Simulation summary

Formula  Space group  Case  Functional  Remark  Result
Ca2Ag  P-62m, no. 189  -  HSE06  doubtful: it includes the strain energy of another functional's geometry  ΔH_f -0.2 eV per atom
V3W6Cr2  C2/m  (110) surface, 4.2 Å film  PET-OMat-S (machine-learned potential)  -  specific surface energy 3.0 J m-2
MgSc2Hf  P4/mmm, no. 123  -  rev-vdW-DF2  doubtful: it includes the strain energy of another functional's geometry  ΔH_f 0.0 eV per atom
B2 TiRu  Pm-3m  La substituting for Ti, 25% La  HSE06  -  density of states within about 0.4 eV of the Fermi energy 0.287 states/eV per atom
Y2Fe2CSn2 (010)  C2/m, no. 12  film thickness 4.1 Å  PBEsol  -  avg. NN distance r_NN 2.141 angstrom; extent of the slab's atomic coordinates along the surface normal 3.075 angstrom; shortest interatomic distance d_min 1.740 angstrom
La2TaNbO8  P2, no. 3  zirconium replacing lanthanum (site 1 of 2), 1/4 substitution  HSE06  doubtful: it includes the strain energy of another functional's geometry  substitutional energy 2.1 eV
Y2Al3  Cmcm  -  EV93  -  density of states within about 0.4 eV of the Fermi energy 0.645 states/eV per atom
In2PAs  P3m1  Sb substituting for P (site 3 of 4), 1 in 12  SevenNet-l3i5 (machine-learned potential)  -  substitutional energy 0.2 eV
YbMnSb2  P4/nmm, no. 129  neutral manganese-on-antimony antisite defect (4-fold site), supercell size: 32 atoms  PBEsol  doubtful; 4f levels left out  calculated energy gap between occupied and unoccupied states 0.000 eV
In4GaTe5  Immm  -  PET-MAD-S 1.6 (machine-learned potential)  -  softest optical mode frequency at q = 0 (negative if unstable) 33.47 1/cm
TaV2Ru  F-43m, no. 216  neutral vanadium-site vacancy (next to 4 Ru and 4 V), 32-atom supercell, referenced to the pure elements  HSE06  doubtful: it includes the strain energy of another functional's geometry  E_f 4.2 eV
NaAgTl2F6  R3, no. 146  oxygen replacing fluorine (2-fold site), 1/18 substitution  HSE06  -  substitutional energy 3.2 eV
Al5AsP3Sb  Cm, no. 8  -  PBEsol  -  volume per atom 22 Å³/atom
Y3In3ZrTe8  R-3m, no. 166  -  SG4  -  ΔH_f -0.9 eV per atom
LaHfAu2Ga2 (11-20)  P-6m2, no. 187  film thickness 6.7 Å  PBEsol  -  work function φ 4.1 eV
SnGe3C2  P3m1  neutral C vacancy (next to 1 Ge and 3 Sn), 24-atom cell  r2SCAN  -  density of states within about 0.4 eV of the Fermi energy 0.217 states/eV per atom